Simulation summary

Within r²SCAN, Ga$_3$InAs$_3$N (Pm) is found to have an energy of formation of -0.3 eV/atom.
AlCsC$_2$S$_2$O$_4$ (P$\bar{1}$) was studied in r²SCAN, where its energy of formation equals -1.5 eV/atom.
Mn$_2$ZrB$_4$ (Imm2) was studied in PBEsol (remark: doubtful: it relaxed to a cell whose proportions differ from the given one's by over 8%), where its energy of formation equals -0.5 eV/atom.
Within TPSS, Sn$_4$PdCo (P4/mmm) (remark: doubtful: it includes the strain energy of another functional's geometry) is found to have an energy of formation of -0.2 eV/atom.